Calculated properties

crystal & case & functional & remark & result \\
\hline
Si(100)-(2×1), with one H on each dimer atom & etch step (*Si)2(*SiH)SiF + HF(g) + H2O(g) → (*Si)(*SiH)SiF2 + *SiH + H2O(g) (HF breaking the Si-Si back bond, with H2O as the proton's relay; biaxially strained by +2%), 1.23 nm² cell & r2SCAN+rVV10 & the saddle covers only part of the step & Si-F distance at the transition state (a bond that the reaction forms) 1.67 Å; O-H distance at the transition state (a bond that the reaction forms) 1.00 Å; Si-H distance at the transition state (a bond that the reaction forms) 2.07 Å; scissile F–H bond length in the transition structure 1.55 Å; scissile O–H bond length in the transition structure 1.06 Å; scissile Si–Si bond length in the transition-state geometry 3.06 Å \\
a-InGaZnO4 (cooling rate 270 K/ps) & O atom (bonded to 1 In, 2 Ga and 1 Zn; to 1 In and 2 Ga without the defect; 3.91 Å from the defect) at an O vacancy holding one H (charge -1; as H on metal; the missing O was bonded to 1 In and 3 Zn; nearest metals In at 1.6 Å, In at 1.8 Å, Zn at 2.0 Å, Zn at 3.6 Å and In at 3.9 Å) & r2SCAN & such values missed their lab check; a learned potential made the glass; metals trap two of the electrons, and in HSE06 such forms are almost never as stable as charge +1; includes a lasting rearrangement of the glass & C_Q(¹⁷O) 3.24 MHz; η_Q 0.56 \\
CF4 on fully dehydroxylated α-quartz SiO2(0001), closed by siloxane bridges & coverage 0.70 per nm², intact & r2SCAN+rVV10 & - & Bader charge on the adsorbate (net, positive for electron loss) -0.01 e; vacuum-level change caused by the adsorbate 0.00 eV \\
a-HfO2 slab with 6.7 surface OH per nm² & reaction [C4H9O3P]H* + Ru(EtCp)2 → [C4H9O3P]Ru(EtCp)* + EtCpH (Ru(EtCp)2 = bis(ethylcyclopentadienyl)ruthenium) at a full inhibitor layer of butylphosphonic acid (bound by BuPO3H2 + OH* → PC4H10O3* + H2O; 3.3 per nm²), less one molecule per cell,, 1.19 nm² cell & r2SCAN+rVV10 & not checked against measurements; from a constrained structure, not a true saddle; one patch of a glass that a learned potential made & apparent activation energy relative to the separated reactants 1.48 eV; transition-state energy relative to the adsorbed state 2.78 eV \\
bond scission in adsorbed CHCHCHCHCHCH to give 2 CHCHCH* on Cu(111) & - & RPBE//rev-vdW-DF2 & - & E_TS − E_IS, with the adsorbed reactant as initial state 1.60 eV \\
reactant complex of the gas-phase ligand exchange MoO2F2 + SiH3N(CH3)2 → MoO2(N(CH3)2)F + SiH3F & singlet & ωB97X-D3(BJ) & - & separation of the silicon and fluorine atoms between which the reaction forms a bond 2.73 Å; silicon-fluorine bond order from Mayer analysis for the bond that the reaction forms 0.04 \\
electron-impact ion-pair formation from gas-phase GeCl3 giving GeCl2⁺ and Cl⁻ & - & CCSD(T)//ωB97X-D3(BJ) & not checked against measurements & thermochemical threshold at 0 K 8.52 eV \\
polar orthorhombic (Pca21) ZrO2 with Gd on 6.25% of the cation sites and Nb on 6.25% of the cation sites & stress-free, one quasi-random Zr28Gd2Nb2O64 cell, single domain, axis 1 the long one and 3 along the polarization as counted from fluorite & r2SCAN+rVV10 & not checked against measurements & elastic stiffness coefficient c11 (Voigt notation) 354 GPa; elastic stiffness coefficient c22 (Voigt notation) 375 GPa; elastic stiffness coefficient c33 (Voigt notation) 360 GPa; elastic stiffness coefficient c23 (Voigt notation) 122 GPa; elastic stiffness coefficient c13 (Voigt notation) 105 GPa; elastic stiffness coefficient c12 (Voigt notation) 138 GPa \\
bare Ge(001)-2×1 surface & reaction Si2H6(g) → SiH3* + SiH3* (dissociative adsorption; the two halves go to the two atoms of one dimer) at whichever two nearby dimer atoms give the lowest path (bare Ge and bare Ge), 2.56 nm² cell & r2SCAN+rVV10 & - & newly formed Si-Ge bond length in the product (shorter of two) 2.37 Å; d(Si–Ge) in the product (longer of the two new bonds) 2.38 Å \\
gas-phase dissociative ionization e⁻ + AlMe(OMe) → Al(OMe)⁺ + CH3 + 2 e⁻ & - & B2GP-PLYP-D3(BJ)//ωB97X-D3(BJ) & not checked against measurements & thermochemical threshold at 0 K 9.97 eV \\
the reactant complex of the gas-phase abstraction BCl3 + SiCl3 → BCl2 + SiCl4 & doublet & PW6B95-D3(BJ)//ωB97X-D3(BJ) & not checked against measurements & enthalpy at 298 K with respect to the infinitely separated reactants -23.1 kJ/mol \\
free pair of neutral titanium and xenon atoms & lowest electronic state found, head-on collision, by centre-of-mass energy & scalar-relativistic Hartree-Fock & not checked against measurements & minimum interatomic separation R_min in a collision at 1000 eV 0.617 Å; minimum interatomic separation R_min in a collision at 3000 eV 0.431 Å \\